Computed values

SrCuTeF(101) slab (space group P4/nmm, no. 129) by r2SCAN+rVV10 -> E_surf 0.64 J m-2
CeGaSbO₆ (space group P312, no. 149) by Boltzmann equation in r2SCAN -> wave-like tunneling fraction of the lattice thermal conductivity at 300 K from the Boltzmann transport equation with r2SCAN 2.58 %, ratio of κL in the most conductive direction to that in the least conductive at 300 K (Boltzmann transport, r²SCAN) 1.10, 300 K lattice thermal conductivity (LTC) in the lowest-κ direction from r2SCAN Boltzmann transport calculations 9.58 W/m·K, mean relative phonon linewidth at 300 K (BTE, r2SCAN) 1.52 %, BTE-calculated mean phonon thermal conductivity κph at 300 K using the r²SCAN functional 10.23 W/m·K, average lattice thermal conductivity at 300 K for a grain size of 20 nm (r2SCAN) 3.87 W/m·K
AlVO4 (space group P-1), temperature: 300 by Boltzmann equation in the hybrid HSE06 -> average lattice thermal conductivity at 300 K from the Boltzmann transport equation (HSE06) 8.44 W/m·K, lowest directional lattice thermal conductivity at 300 K from the Boltzmann transport equation with HSE06 7.16 W/m·K, HSE06 Boltzmann-transport lattice thermal conductivity anisotropy (highest/lowest direction) at 300 K 1.35, mean relative phonon linewidth at 300 K (BTE, HSE06) 1.26 %, ratio of coherences' conductivity κC to total lattice thermal conductivity at 300 K (Boltzmann equation, HSE06) 7.73 %
Nb₃Se₅Br₇ (space group P2₁/m, no. 11) by r2SCAN+rVV10 -> formation energy per atom -0.92 eV/atom
Pr2BiN (space group P4/nmm) by r2SCAN -> ⟨σ_abs⟩/V over the 400–700 nm band for a small sphere in H₂O 10.6 μm² per μm³
Ba5V5O14 (space group P-3m1) by r2SCAN -> net magnetic moment μ 0.04 μB per atom
MgIn2O4 (space group Imma) by r2SCAN+rVV10 -> max. AOFM for longitudinal acoustic waves 2.30 10⁻¹⁵ s³/kg, maximum Brillouin figure of merit n⁷p²/(ρv) 62.2 10⁻⁹ m² s/kg, orientation-averaged dn/dp -3.42 10⁻³ per GPa, max. stress optical coefficient (SOC) 5.25 per TPa
Li3CrV4O8 (space group C2/m) by r2SCAN+U -> calculated electronic band gap 0.13 eV
La₂Mo₃O₁₂ (lanthanum(III) molybdate) (space group C2/c, no. 15) by r2SCAN's bands fitted to HSE06's (with spin-orbit coupling) -> HSE06 band gap of the underlying bands, including spin–orbit coupling 5.08 eV
Ag₂HgGeTe₂Se₂ (space group C2, no. 5) by r2SCAN+rVV10 -> calculated density 6.61 g/cm3, decomposition energy ΔEd (compound minus competing phases) 32 meV per atom, cohesive energy 2.85 eV/atom
Ba₃Ga₃TaSi₂O₁₄ (BTGS) (space group P321, no. 150) by DD-RSH-CAM with spin-orbit coupling -> calculated Eg^dir − Eg (DD-RSH-CAM) 0.12 eV
ordered ZnTe₀.₇₅S₀.₂₅ (space group R3m, no. 160) by HISS -> band gap calculated with HISS 1.75 eV, calculated excess of the smallest direct bandgap over the fundamental bandgap at the HISS level 0.00 eV